## wurtzite Al0.67Sc0.33N doped with 12.5% In on the cation sites, stress-free, one quasi-random Al26Sc16In6N48 cell, uniform polarization reversal through the layered hexagonal structure
HSE06 on r²SCAN+rVV10 geometries results
computed band gap (at the transition state): 3.00 eV

## monoclinic hafnium oxide (P2_1/c, monoclinic), Li(Hf), net spin 1 μB at charge 0 and 0 μB at charge -1
HSE06 results
remark: from an extrapolated curve; such values missed their lab check
relaxation energy (charge 0, from the geometry of charge -1): 1.45 eV
Huang Rhys factor (charge 0, from the geometry of charge -1): 43

## Hf(OMe)4 adsorbed on bare Cu(111), coverage 1.14 per nm², intact
r²SCAN+rVV10 results
shortest bond from adsorbate Hf to surface Cu: 2.81 Å
shortest bond from adsorbate O to surface Cu: 2.02 Å
largest change in Hf-O bond length on adsorption: 0.142 Å
largest change in C-O bond length on adsorption: 0.028 Å

## the Σ3 (44-5)/(-2-27)[1-10] asymmetric tilt grain boundary in bcc W
LAK + Landauer transport results
remark: the same calculation in r2SCAN missed its lab check
specific resistance: 1.35 fΩ m²
mean electron reflection probability (incident from the (44-5) grain): 49.4 %
mean electron reflection probability (incident from the (-2-27) grain): 51.0 %
Landauer conductance per area: 0.3717 ×10¹⁵ S/m²

## amorphous InGaO_x (In/Ga = 1/2), O atom (of a hydroxyl; neighbours In at 2.14 Å (which has 6 O), In at 2.24 Å (6 O), In at 2.31 Å (5 O); H at 0.971 Å; 0.97 Å from the defect) at interstitial H (charge -1; as a hydroxyl; nearest metals In at 2.4 Å, In at 2.7 Å, In at 2.7 Å, In at 2.8 Å and In at 3.0 Å)
r²SCAN ΔSCF results
remark: a learned potential made the glass; it may ionize in a larger cell; metals trap two of the electrons, and in HSE06 such forms are almost never as stable as charge +1; includes a lasting rearrangement of the glass; without the cell's charged background, about 0.2 eV higher per unit of positive charge
core-level O 1s binding-energy shift (relative to its element's mean in the defect-free film): 0.92 eV

## amorphous Al2O3 surface bearing 7.2 OH groups per nm², reaction MoOF4 → MoOF3* + F* at a full inhibitor layer of aniline (bound by aniline + OH* → C6H6N* + H2O; 4.5 per nm²), 1.11 nm² cell
optB88-vdW//r²SCAN+rVV10 results
remark: not checked against measurements; from a constrained structure, not a true saddle; one patch of a glass that a learned potential made; the slab has a lower form; the top may be a constrained point on the way into the layer
transition-state energy (relative to the separated reactants): 0.63 eV
shift of the transition-state energy by the inhibitor (inhibited less uninhibited surface, each at its best site): 1.17 eV

## a bilayer of WSSe (S-W-Se from the bottom) on WSSe (Se-W-S from the bottom) midway between AbA BcB and AbA CaC stacking, sites lettered from the bottom, anions in capitals, doped by two symmetric gates, carriers at 300 K, atoms held fixed
rev-vdW-DF2 with spin-orbit coupling results
remark: not checked against measurements
electronic free energy relative to AbA BcB stacking with 3×10¹³ holes per cm²: 17.91 meV per unit cell
electronic free energy relative to AbA BcB stacking with 1×10¹³ holes per cm²: 17.26 meV per unit cell
electronic free energy relative to AbA BcB stacking with 0.3×10¹³ holes per cm²: 16.95 meV per unit cell
electronic free energy relative to AbA BcB stacking with no carriers: 16.81 meV per unit cell
electronic free energy relative to AbA BcB stacking with 0.3×10¹³ electrons per cm²: 16.83 meV per unit cell
electronic free energy relative to AbA BcB stacking with 1×10¹³ electrons per cm²: 16.85 meV per unit cell

## InF⁻ formation through loss of neutral OH in DEA to gaseous InF(OH)
PBE0-D3(BJ)//ωB97X-D3(BJ) results
remark: not checked against measurements
thermochemical threshold energy at 0 K: 1.20 eV

## a single Co adatom on bare GaN(10-10)
rev-vdW-DF2 results
remark: the same calculation in r2SCAN+rVV10 missed its lab check on metal adatoms; functionals disagree on its spin
adsorption energy from the free atom (negative if bound): -2.761 eV

## ruthenium (P6_3/mmc, hexagonal), (01-16) facet, unreconstructed, vicinal to (0001)
PBEsol results
remark: not checked against measurements
work function: 4.75 eV
experimental value: Ru (hexagonal close packed, P63/mmc): work function 4.71 eV

## wurtzite AlN doped with 33.3% Lu on the cation sites, stress-free, one quasi-random Al32Lu16N48 cell, uniform polarization reversal through the layered hexagonal structure
HSE06 on r²SCAN+rVV10 geometries results
computed band gap (at the transition state): 2.69 eV

## the gas-phase dissociation ScCl3(SMe2) → ScCl2(SMe2) + Cl
ωB97M-V//ωB97X-D3(BJ) results
remark: not checked against measurements
bond dissociation energy at 0 K: 5.26 eV

## the reaction SiH2OC(CH3)(CHC(CH3)(O))* → acac* + SiH2* on Si-terminated NiSi2(111), acac: acetylacetonate
RPBE//rev-vdW-DF2 results
activation barrier from the adsorbed reactant: 0.76 eV

## low-density amorphous InGaZnO4 (5.53 g/cm³), O atom (bonded to 1 Ga and 2 Zn; 2.83 Å from the defect) at an O vacancy holding one H (charge +1; as H on metal; the missing O was bonded to 2 In and 1 Ga; nearest metals Ga at 2.0 Å, In at 2.1 Å, In at 2.7 Å, Ga at 3.0 Å and Zn at 3.3 Å)
r²SCAN results
remark: not checked against measurements; a learned potential made the glass; without the cell's charged background, about 0.2 eV higher per unit of positive charge; with the core hole its sign may differ
initial-state O 1s binding-energy shift (relative to its element's mean in the defect-free film): 0.01 eV
initial-state O 1s binding-energy shift (relative to the same atom without the defect): 0.12 eV

## the gas-phase insertion BCl3 + SiCl2 → BCl2SiCl3
transition-state theory with Eckart tunneling on PBE0-D3(BJ)//ωB97X-D3(BJ) results
remark: the same calculation in ωB97M-V missed its lab check on rates; may be far slower at low pressure
log10 of the rate constant in cm³ molecule⁻¹ s⁻¹ (100 °C, high-pressure limit): -13.3
log10 of the rate constant in cm³ molecule⁻¹ s⁻¹ (200 °C, high-pressure limit): -13.5
log10 of the rate constant in cm³ molecule⁻¹ s⁻¹ (300 °C, high-pressure limit): -13.6
log10 of the rate constant in cm³ molecule⁻¹ s⁻¹ (400 °C, high-pressure limit): -13.6

## amorphous Si3N4 with 4.3 NH2 and 4.3 NH per nm², carrying the product of Ru(tmm)(CO)3 → Ru(tmm)(CO)2* + CO, reaction Ru(tmm)(CO)2* + H2 → RuH(CO)2(tmm·H)* (and then RuC6H8O2 leaves to the gas), 1.16 nm² cell, gas at 10 Pa
transition-state theory on optB88-vdW//r²SCAN+rVV10 results
remark: not checked against measurements; its edge-sharing tetrahedra may be unusually reactive; one patch of a glass that a learned potential made; the slab has a lower form
log10 of the rate constant of the reaction from the adsorbed state in s⁻¹ (250 °C): 2.9

## aqueous cleavage of the Si-H bond of Si-H at a corner of a ten-atom cage cut from silicon and capped with H, as on a (111) face (a cluster model of silicon) by F⁻, 3 further explicit waters, etchant at 1 mol/L, an alternative to the lowest path found, associative path
ωB97M-V/C-PCM//B3LYP-D4 results
remark: this method missed its lab check
Gibbs energy barrier at 25 °C (largest rise from the reactants or any minimum reached first): 153.2 kJ/mol

## MgO (Fm-3m), C on O's site, charge -2, Oh symmetry, local vibrational mode: the only one, 3-fold degenerate
r²SCAN results
remark: its lab check passed, but had no case like this
isotope shift of the harmonic wavenumber (¹³C in place of ¹²C at the defect's C): -23.9 cm-1

## 5-atom Ru cluster on θ-TaN(0001) with a full layer of NH in the sites of the next N, lowest form found, unreacted with the surface
PBEsol results
remark: the same calculation in r2SCAN+rVV10 missed its lab check; rests on an intact structure that is metastable against reacting with the surface; an idealized termination
energy to detach one atom as an isolated adatom: 2.61 eV
energy to split into adsorbed clusters of 3 and 2 atoms: 3.46 eV

## amorphous SiO2 surface bearing 4.1 OH groups per nm², reaction [C2H3O2]* + HfCp(OMe)3 → OMe* + [C2H3O2]Hf(C5H5)(OMe)2 (HfCp(OMe)3 = (cyclopentadienyl)trimethoxohafnium) at a full inhibitor layer of acetic acid (bound by AcOH + OH* → C2H3O2* + H2O; 3.4 per nm²), less one molecule per cell,, 1.45 nm² cell, gas at 10 Pa
transition-state theory on optB88-vdW//r²SCAN+rVV10 results
remark: not checked against measurements; one patch of a glass that a learned potential made; the slab has a lower form; with estimated vibrations
log10 of the rate constant of the reaction from the adsorbed state in s⁻¹ (250 °C): 2.3

## amorphous 2:1:1 indium-gallium-zinc oxide, In atom (with a share of the trapped electrons; neighbours O at 2.10, 2.18, 2.35 and 2.52 Å; nearest metal Ga at 2.77 Å; 2.86 Å from the defect) at interstitial H (charge -1; as a hydroxyl; nearest metals Ga at 2.4 Å, Zn at 2.6 Å, Ga at 2.6 Å, Ga at 2.6 Å and In at 2.9 Å)
r²SCAN results
remark: not checked against measurements; a learned potential made the glass; the structure isn't a minimum in HSE06; metals trap two of the electrons, and in HSE06 such forms are almost never as stable as charge +1; includes a lasting rearrangement of the glass; without the cell's charged background, about 0.2 eV higher per unit of positive charge; with the core hole its sign may differ
initial-state In 1s binding-energy shift (relative to its element's mean in the defect-free film): 0.70 eV
initial-state In 1s binding-energy shift (relative to the same atom without the defect): 0.46 eV

## amorphous In-Ga-Zn oxide (In:Ga:Zn = 1:1:4), Ga atom (neighbours O at 1.83, 1.89, 2.01 and 2.16 Å; H at 1.58 Å; nearest metal In at 2.90 Å; 1.58 Å from the defect) at an O vacancy holding one H (charge +1; as H on metal; the missing O was bonded to 1 Ga and 3 Zn; nearest metals Ga at 1.7 Å, Zn at 1.9 Å, Zn at 2.5 Å, Zn at 2.6 Å and Zn at 3.2 Å)
LAK on r²SCAN geometries results
remark: such values missed their lab check; a learned potential made the glass; includes a lasting rearrangement of the glass
quadrupole coupling C_Q of ⁷¹Ga: -20.9 MHz
field-gradient asymmetry η: 0.85

## a Si dangling bond (backed by two C and one N) near the interface of nitrided SiO2 on 4H-SiC(11-20), 0.6 Å into the 4H-SiC from interface 2, total charge -1, reaction: Si-H → bare Si + H in a nearby bond
r²SCAN results
remark: one path at one site in one model; the bonds that change differ from those named; the same calculation in HSE06 missed its lab check
energy of the transition state relative to the neutral passivated site alone and an electron at the conduction edge of 4H-SiC: 3.09 eV
energy of the final state relative to the neutral passivated site alone and an electron at the conduction edge of 4H-SiC: 2.87 eV

## two-atom system of uncharged Kr and Pd in free space, lowest electronic state found, relative to the separate atoms
scalar-relativistic MP2 results
remark: not checked against measurements
interaction energy (1 Å apart): 187.4 eV
interaction energy (1.1 Å apart): 116.4 eV
interaction energy (1.2 Å apart): 73.51 eV
interaction energy (1.3 Å apart): 46.87 eV
interaction energy (1.4 Å apart): 29.92 eV
interaction energy (1.5 Å apart): 18.93 eV